pristine MgO(100), surface Mg atom (bonded to 5 O, and to F of the adsorbate; level with the adsorbate-free surface's top heavy atom; one of 2 alike) beside intact adsorbed CF2, coverage 0.71 per nm²
functional: PBEsol ΔSCF on r2SCAN+rVV10 geometries
remark: its lab check passed, but had no case like this; at best metastable, as a reacted form is lower
ΔE<sub>B</sub>(Mg 2p3/2) relative to the substrate line: 1.05 eV

the reaction SiClF3* → SiF3* + Cl* on Ni/Si-terminated NiSi(111)
functional: rev-vdW-DF2
TS Si···Cl distance (bond cleavage): 2.12 Å
imaginary frequency of the transition state (magnitude, rigid slab): 101 cm-1
transition-state net Bader charge of the adsorbate: -0.23 e
E<sub>ZPE</sub>(TS) − E<sub>ZPE</sub>(IS): -0.03 eV

tantalum trialuminide (Al<sub>3</sub>Ta) in I4/mmm, V<sub>Ta</sub>, D022 structure
functional: RPBE + defect scattering theory
remark: not checked against measurements; only the initial slope, as a whole at.% may add far less; spin-orbit coupling would change it
isotropic average of the dilute-limit defect resistivity per at.%: 79.2 μΩ cm per at.%

the gas-phase dissociative electron attachment e⁻ + WCpH → WH + Cp⁻
functional: PBE0-D3(BJ)//ωB97X-D3(BJ)
remark: not checked against measurements
thermochemical reaction threshold ΔE(0 K): 2.26 eV

Si(100)-(2×1):H with one H per dimer atom, bis(2,4-dimethylpentadienyl)ruthenium adsorbed, 1.18 nm² cell, gas at 10 Pa
functional: transition-state theory on ωB97M-V//r2SCAN+rVV10
remark: not checked against measurements; crowded by its periodic images
log10(equilibrium coverage) of the molecularly adsorbed species at 250 °C, as a fraction of sites and with reactions neglected: -7.3

a-HfO<sub>2</sub> (6.7 OH/nm²), reaction MoCl5 → MoCl4* + Cl*, 1.19 nm² cell
functional: r2SCAN+rVV10
remark: one patch of a glass that a learned potential made; other bonds change too
d(Mo–O) of the new bond in the product: 1.67 Å
d(Cl–Hf) of the new bond in the product: 2.56 Å

the reaction CH3C(CH)N* → CH3C(C)N* + H* on Mo(321)
functional: harmonic transition-state theory on rev-vdW-DF2
remark: this method missed its lab check on barriers
200 °C forward rate constant, log10(k/s⁻¹): 6.2
300 °C forward rate constant, log10(k/s⁻¹): 7.4
400 °C forward rate constant, log10(k/s⁻¹): 8.2
log10(k<sub>rev</sub>/s⁻¹) at 300 °C, per site at unit coverages: 4.1

otherwise H-passivated Si(110) surface, reaction Ge2H6(g) → GeH3* + GeH3* (dissociative adsorption) at two bonded surface atoms (bare Ge and bare Ge), 1.25 nm² cell
functional: RPBE//r2SCAN+rVV10
remark: not checked against measurements; other bonds change too; the product isn't quite the equation's
product energy referenced to the separated reactants: 0.46 eV

amorphous phase of InGaZnO<sub>4</sub> (3 K/ps quench), O atom (bonded to 3 In and 1 Ga; 2.76 Å from the defect) at interstitial H (charge -1; as H on metal; nearest metals Zn at 1.7 Å, In at 2.0 Å, Ga at 2.4 Å, Zn at 3.0 Å and Ga at 3.1 Å)
functional: DFT-r2SCAN
remark: not checked against measurements; a learned potential made the glass; usually not the lowest form at this charge; without the cell's charged background, about 0.2 eV higher per unit of positive charge; with the core hole its sign may differ
O 1s binding energy shift in the initial-state approximation, relative to the O mean in the pristine film: 0.20 eV
initial-state chemical shift of the O 1s XPS binding energy from the same atom's defect-free value: -0.23 eV

gas-phase dissociative ionization e⁻ + MoCp(allyl) → Mo(allyl)⁺ + Cp + 2 e⁻
functional: PBE0-D3(BJ)//ωB97X-D3(BJ)
remark: not checked against measurements; a ground state's spin is unsure
thermochemical reaction threshold ΔE(0 K): 10.12 eV

neutral W atom interacting with a neutral Hg atom in vacuum, lowest electronic state found, head-on collision, by centre-of-mass energy
functional: scalar-relativistic ωB97M-V
remark: not checked against measurements; lacks spin-orbit coupling, which matters here
closest-approach distance at 1 eV: 2.306 Å
closest-approach distance at 3 eV: 2.114 Å
closest-approach distance at 10 eV: 1.839 Å
closest-approach distance at 30 eV: 1.566 Å
closest-approach distance at 100 eV: 1.267 Å

bixbyite In2O3 in Ia-3, Cu on In's site, on the In site with 6 O neighbours at a mean 2.19 Å, net spin 2 μB at charge 0 and 1 μB at charge -1, in a metastable form at charge 0
functional: DFT-HSE06
remark: the host also self-traps holes; such values missed their lab check
emission FWHM at 0 K for hole capture in charge state -1: 0.41 eV

zinc monoxide (ZnO), Cu<sub>Zn</sub>, charge 0, spin 1/2, about Cs symmetry, nucleus: Zn with 4 O at 1.97 Å, 3.23 Å from the atom with the most spin
functional: DD-PBE0 on HSE06 geometries
remark: its structure isn't quite that of the measured centre
⁶⁷Zn electric quadrupole coupling e²qQ/h: 1.18 MHz
atomic spin population (Voronoi partitioning): 0.002 electrons

near-interface As_Si defect on a Si DB site (three N neighbors) in the SiO<sub>2</sub>/Si<sub>3</sub>N<sub>4</sub> stack, 2.0 Å into the amorphous Si3N4 from interface 1
functional: DFT-HSE06
remark: one site in one model
integrated spin density in charge state 0: 0.00 Bohr magnetons
shortest bond distance from the As atom, to a neighbouring N, charge state 0: 1.831 Å
partial charge of the arsenic atom from intrinsic atomic orbitals, charge state 0: 1.01 e

Sb-substituted ZnO (P63mc, Zn-site dopant fraction 6.25%, dopant concentration 2.6×10²¹ cm⁻³), periodic array of neutral dopants, at the undoped r2SCAN lattice, site symmetry 1, no spin-orbit coupling
functional: TASK on r2SCAN geometries
remark: not checked against measurements; another form is close in energy, and other methods may prefer it; its carriers are neither clearly free nor bound
mean energy of the Sb p level in the conduction band (above the valence band edge): 4.59 eV
bottom of the Sb p level in the conduction band (above the valence band edge): 3.66 eV
top of the Sb p level in the conduction band (above the valence band edge): 6.26 eV
filling of the Sb p level in the conduction band: 0.0 %
share on Sb of the Sb p level in the conduction band: 36 %

Ir(111) with adsorbed CCHCH<sub>2</sub>CHCCHCH<sub>2</sub>CO
functional: rev-vdW-DF2
net adsorbate charge (Bader partitioning of the electron density): -0.83 e
work function shift on adsorption at 1 adsorbate per 1.03 nm²: -1.22 eV
upper end of the adsorbate's harmonic vibrational spectrum: 3023 cm-1

layered hexagonal Al<sub>0.83</sub>Sc<sub>0.17</sub>N alloyed with Gd (4.17% of the cation sublattice), flat layers imposed, stress-free, one quasi-random Al38Sc8Gd2N48 cell
functional: r2SCAN+rVV10
effective coordination number around N: 4.4
mean bond length around N: 1.990 Å

amorphous Si3N4 with 4.3 NH2 and 4.3 NH per nm², reaction [C2H3O2]* + Mo(C6H6)2 → [C2H3O2]Mo(C6H6)* + C6H6 at a full inhibitor layer of acetic acid (bound by AcOH + NH2* → C2H3O2* + NH3; 4.3 per nm²), 1.16 nm² cell
functional: r2SCAN+rVV10
remark: not checked against measurements; from a constrained structure, not a true saddle; its edge-sharing tetrahedra may be unusually reactive; one patch of a glass that a learned potential made; the slab has a lower form; the true top may be higher
activation energy E<sub>a</sub> referenced to the adsorbed state: 0.80 eV

hafnium(IV) silicate (HfSiO<sub>4</sub>) in I4<sub>1</sub>/amd, In<sub>Si</sub>
functional: DFT-HSE06
remark: the host's gap may be too narrow; not checked against measurements
trap level E<sub>t</sub> − E<sub>v</sub> (-/3-): 6.06 eV
trap depth E<sub>c</sub> − E<sub>t</sub> (-/3-): 1.16 eV

a-SiO<sub>2</sub> with 4.1 OH/nm², reaction O-H* + O-WCl4* → (O)2WCl3* + HCl (later ligand exchange; following O-H* + WCl5 → O-WCl4* + HCl; the grafted W is bonded to one O and one OH of the surface), 1.45 nm² cell
functional: HSE06-D3(BJ)//r2SCAN+rVV10
remark: not checked against measurements; one patch of a glass that a learned potential made
reaction energy ΔE<sub>r</sub> to the isolated products: 0.97 eV
overall reaction energy to separated products, best site found: 0.90 eV
reaction energy to the adsorbed products, before desorption: 0.64 eV
desorption energy of the gaseous product: 0.33 eV

Pt(111)/m-HfO<sub>2</sub>(010)/Pt(111) stack with an interstitial H, 3.8 Å inside the electrode from interface 1, 9.4×10¹³ per cm²
functional: DFT-r2SCAN
remark: one site in one model; only metastable here
nearest-neighbor distance of the H atom, to Pt: 1.76 Å
charge state of the H atom by Bader charge partitioning: -0.04 e

Ru(chd)(CO)3 adsorbed on Ru(10-15), chd: 1,3-cyclohexadiene
functional: detailed balance with unit sticking on RPBE//rev-vdW-DF2
remark: the same calculation in rev-vdW-DF2 missed its lab check on binding energies; some starts fell apart, so it may be short-lived
common logarithm of the desorption rate coefficient k<sub>des</sub> in s⁻¹ at 200 °C: 6.5
common logarithm of the desorption rate coefficient k<sub>des</sub> in s⁻¹ at 300 °C: 9.0
common logarithm of the desorption rate coefficient k<sub>des</sub> in s⁻¹ at 400 °C: 10.7

(21-32) twin boundary of HCP Ti
functional: LDA + Landauer transport
remark: the same calculation in r2SCAN missed its lab check; its magnetic state is unsure
area-specific resistance: 2.40 fΩ m²
mean electron reflectivity: 60.6 %
area-normalized Landauer conductance: 0.2531 ×10¹⁵ S/m²

hexagonal wurtzite GaN, stress-free, uniform polarization reversal through the layered hexagonal structure
functional: DFT-PBEsol
remark: not checked against measurements
energy barrier to polarisation reversal, ΔE<sub>b</sub>: 468.1 meV per formula unit

Ge(100)-(2×1), with one H on each dimer atom, etch step (*Ge)2(*GeH)GeH + H2(g) → (*Ge)2GeH2 + *GeH2 (H2 breaking the Ge-Ge dimer bond), 1.28 nm² cell
functional: r2SCAN+rVV10
length of the new Ge-H bond in the product (shorter of two): 1.53 Å
length of the new Ge-H bond in the product (longer of two): 1.53 Å

a-Ga-Zn-O (cation ratio Ga:Zn = 5:1), O atom (of a hydroxyl; neighbours Ga at 1.92 Å (which has 4 O), Ga at 2.17 Å (4 O); H at 0.974 Å; 0.97 Å from the defect) at interstitial H (charge -1; as a hydroxyl; nearest metals Ga at 2.3 Å, Zn at 2.4 Å, Ga at 2.5 Å, Ga at 2.6 Å and Ga at 2.7 Å)
functional: HSE06 on r2SCAN geometries
remark: such values missed their lab check; a learned potential made the glass; metals trap two of the electrons, and in HSE06 such forms are almost never as stable as charge +1; includes a lasting rearrangement of the glass; the sign means little, as η is near 1
¹⁷O C_Q: 6.30 MHz
electric-field-gradient (EFG) asymmetry η: 0.97

an intermediate of the gas-phase ligand exchange MoOCl4 + Al(CH3)3 → MoO(CH3)Cl3 + Al(CH3)2Cl, singlet, with both the old and the new bonds
functional: ωB97X-D3(BJ)
S − ΣS(free reactants) at 298 K, 1 bar: -178.6 J/(mol K)
Hirshfeld fragment charge (first reactant): 0.16 e

a-Al<sub>2</sub>O<sub>3</sub> (7.2 OH/nm²), reaction [C3H7O]* + Mo(CO)6 → [C3H7O]Mo(CO)5* + CO at a full inhibitor layer of isopropanol (bound by iPrOH + OH* → C3H7O* + H2O; 3.6 per nm²), 1.11 nm² cell
functional: r2SCAN+rVV10
remark: not checked against measurements; one patch of a glass that a learned potential made; the slab has a lower form
TS energy relative to separated reactants: 1.15 eV
activation energy E<sub>a</sub> referenced to the adsorbed state: 1.65 eV
reaction energy from the separated reactants to the adsorbed products: 0.95 eV
reaction energy including product desorption, relative to the separated reactants: 0.96 eV

gaseous Pd(hfac)2, hfac: hexafluoroacetylacetonato
functional: ωB97M-V//PBE0-D3(BJ)
ground-state multiplicity: 1

reaction NbH3Cp2(g) + Si2Cl6(g) + 5/2 H2(g) → NbSi2(s) + 2 CpH(g) + 6 HCl(g)
functional: CCSD(T) with measured sublimation enthalpies and rev-vdW-DF2's formation energy of the solid
enthalpy of reaction at 298 K: 3.57 eV

amorphous In-Ga-O (In:Ga = 1:1) containing one interstitial N<sub>2</sub> molecule, at a site beside a void where it rests at charge 0 as an N2 molecule, with N bonded to no metal, and N bonded to no metal, Fermi level at the conduction band minimum, against N2 gas
functional: HSE06 (relaxed in HSE06)
remark: a learned potential made the glass; not checked against measurements; without dispersion; one site in one model
formation energy at charge 0: 0.99 eV

aqueous cleavage of the Si-O bond of SiF2-O in the ring SiF2O(SiH2O)2 (a cluster model of strained SiO2) by F⁻, 3 further explicit waters, etchant at 1 mol/L, associative path
functional: ωB97M-V/SMD//B3LYP-D4
remark: this method missed its lab check; in ωB97M-V/SMD it lies below a neighboring minimum, so is no barrier from that side
Gibbs free energy of the first transition state (Si-F bond formation) relative to the separated reactants at 25 °C: 6.8 kJ mol⁻¹